harmonic transition-state theory on optB88-vdW//rev-vdW-DF2 run on H2O* → OH* + H* on Ru(10-15) precovered with 5.9 C2H5/nm², in-plane cell area 1.35 nm² (remark: the same calculation in rev-vdW-DF2 missed its lab check on clean surfaces' barriers; the layer rearranges into a lower form than its reference; the layer has a lower arrangement that the search missed; the search may have missed a lower arrangement of the layer) finished: log10 of the backward rate constant in site⁻¹ s⁻¹ at 300 °C and unit coverages = 2.4